DFT results

## SiO2 [P4_12_12], α-cristobalite structure, shear system (011)[100], remaining stresses zero
DFT-r2SCAN results
separation of the silicon–oxygen neighbours most extended by the load when sheared to 38.5% strain: 1.648 Å
separation of the silicon–oxygen neighbours most extended by the load when sheared to 42% strain: 1.652 Å
separation of the silicon–oxygen neighbours most extended by the load when sheared to 45.5% strain: 1.658 Å
separation of the silicon–oxygen neighbours most extended by the load when sheared to 47.2% strain: 1.661 Å